optB88-vdW predicts that CoPt₂Cu₄ (space group P1) (remark: doubtful: it includes the strain energy of another functional's geometry) has an enthalpy of mixing ΔH_mix from the R3 end members Pt₃Cu₄ and Co₃Cu₄ of -13.29 meV per atom.